At the PBEsol + Landauer transport level, Co guest atoms at the symmetric (10-13)[1-210] tilt boundary of hcp Ru (substituted for Ru, areal solute concentration 1.5 atoms/nm²) (remark: the same calculation in r2SCAN missed its lab check on pure metals' clean boundaries; the functionals differ widely on the added resistance; what a magnetic solute adds depends strongly on the functional; the functionals differ on the solute's moment; may not be converged; its magnetic state is unsure) shows a specific resistance added to the clean boundary's of 0.006 fΩ m², a specific resistance of 0.326 fΩ m², a mean electron reflection probability of 36.4 % and a Landauer conductance per area of 1.115 ×10¹⁵ S/m².
According to PBEsol + Landauer transport, asymmetric CSL boundary of fcc Cu with an H interstitial, Σ75, 52.2°, (3 -4 0)/(2 -11 10) (site at rank 2 of 151 in descending stability according to a machine-learned interatomic potential, solute atoms per area 1.04 nm⁻²) (remark: the same calculation in r2SCAN missed its lab check on pure metals' clean boundaries) has a specific resistance added to the clean boundary's of 0.024 fΩ m², a specific resistance of 0.219 fΩ m², a mean electron reflection probability of 20.4 % and a Landauer conductance per area of 0.9310 ×10¹⁵ S/m².
According to LDA + Landauer transport, Co solute at the Σ9 (114)[1-10] STGB in bcc W (substituted for W, areal solute concentration 2.35 atoms/nm²) (remark: the same calculation in r2SCAN missed its lab check on pure metals' clean boundaries; the functionals differ widely on the added resistance; what a magnetic solute adds depends strongly on the functional; the functionals differ on the solute's moment; may not be converged; its magnetic state is unsure) has a specific resistance added to the clean boundary's of 0.080 fΩ m², a specific resistance of 1.27 fΩ m², a mean electron reflection probability of 55.7 % and a Landauer conductance per area of 0.4377 ×10¹⁵ S/m².
According to LAK + Landauer transport, F at the Σ9 (221)[1-10] symmetric tilt grain boundary in fcc Rh (substituting for Rh, 4.62 solute atoms per nm²) (remark: the same calculation in r2SCAN missed its lab check on pure metals' clean boundaries; the solute changed the boundary's structure; may not be converged) has a specific resistance added to the clean boundary's of 0.181 fΩ m², a specific resistance of 0.577 fΩ m², a mean electron reflection probability of 56.8 % and a Landauer conductance per area of 0.9841 ×10¹⁵ S/m².
According to r2SCAN + Landauer transport, interstitial O at the asymmetric 48.9° grain boundary (1 -4 0)/(-10 -2 7) (Σ51) in bcc Mo (site ranked 3 of 121 from the most stable by a learned potential, 0.81 solute atoms per nm²) (remark: this method missed its lab check on pure metals' clean boundaries; the solute changed the boundary's structure) has a specific resistance added to the clean boundary's of 0.073 fΩ m², a specific resistance of 1.09 fΩ m², a mean electron reflection probability (incident from the (1 -4 0) grain) of 58.0 %, a mean electron reflection probability (incident from the (-10 -2 7) grain) of 55.9 % and a Landauer conductance per area of 0.5218 ×10¹⁵ S/m².
At the PBEsol + Landauer transport level, Zn substituting for Al at the Σ3 (112)[1-10] symmetric tilt grain boundary in CsCl-type RuAl (4.59 solute atoms per nm²) (remark: the same calculation in r2SCAN missed its lab check on pure metals' clean boundaries; may not be converged) shows a specific resistance added to the clean boundary's of 0.090 fΩ m², a specific resistance of 0.712 fΩ m², a mean electron reflection probability of 49.4 % and a Landauer conductance per area of 0.6931 ×10¹⁵ S/m².
According to LAK + Landauer transport, Al at the Σ5 (310)[001] symmetric tilt grain boundary of Ir (fcc) (substituted for Ir, areal solute concentration 1.07 atoms/nm²) (remark: the same calculation in r2SCAN missed its lab check on pure metals' clean boundaries; may not be converged) has a specific resistance added to the clean boundary's of 0.052 fΩ m², a specific resistance of 0.872 fΩ m², a mean electron reflection probability of 63.7 % and a Landauer conductance per area of 0.7306 ×10¹⁵ S/m².
According to LAK + Landauer transport, the Sn-on-Ni substitutional defect at a CsCl-type NiAl Σ5 (310)[001] symmetric tilt CSL boundary (solute coverage 1.29 atoms/nm²) (remark: the same calculation in r2SCAN missed its lab check on pure metals' clean boundaries; may not be converged) has a specific resistance added to the clean boundary's of 0.1 fΩ m², a specific resistance of 0.695 fΩ m², a mean electron reflection probability of 40.9 % and a Landauer conductance per area of 0.5891 ×10¹⁵ S/m².
At the PBEsol + Landauer transport level, S substituting for Sc at the Σ5 (210)[001] symmetric tilt grain boundary in L12 Al3Sc (2.68 solute atoms per nm²) (remark: the same calculation in r2SCAN missed its lab check on pure metals' clean boundaries; may not be converged) shows a specific resistance added to the clean boundary's of 0.64 fΩ m², a specific resistance of 2.12 fΩ m², a mean electron reflection probability of 55.1 % and a Landauer conductance per area of 0.2601 ×10¹⁵ S/m².
At the LAK + Landauer transport level, Ni substituting for Mo at the (112)[1-10] symmetric tilt grain boundary in C11b MoSi2 (4.89 solute atoms per nm²) (remark: the same calculation in r2SCAN missed its lab check on pure metals' clean boundaries; the solute changed the boundary's structure; may not be converged; sensitive to the cell, as the crystal has few channels) shows a specific resistance added to the clean boundary's of 36.4 fΩ m², a specific resistance of 52.8 fΩ m², a mean electron reflection probability of 86.0 % and a Landauer conductance per area of 0.01629 ×10¹⁵ S/m².
At the LAK + Landauer transport level, the interstitially N-doped (011) twin boundary of C54-TiSi2 (3.53 solute atoms per square nanometre, a-axis shortest, c-axis longest) (remark: the same calculation in r2SCAN missed its lab check on pure metals' clean boundaries) shows a specific resistance added to the clean boundary's of 0.811 fΩ m², a specific resistance of 1.62 fΩ m², a mean electron reflection probability of 50.0 % and a Landauer conductance per area of 0.3082 ×10¹⁵ S/m².
At the PBEsol + Landauer transport level, Si at the Σ3(112)[1-10] symmetric tilt GB in fcc Al (substituted for Al, areal solute concentration 5.12 atoms/nm²) (remark: the same calculation in r2SCAN missed its lab check on pure metals' clean boundaries; the solute changed the boundary's structure; may not be converged) shows a specific resistance added to the clean boundary's of -0.005 fΩ m², a specific resistance of 0.291 fΩ m², a mean electron reflection probability of 30.3 % and a Landauer conductance per area of 1.041 ×10¹⁵ S/m².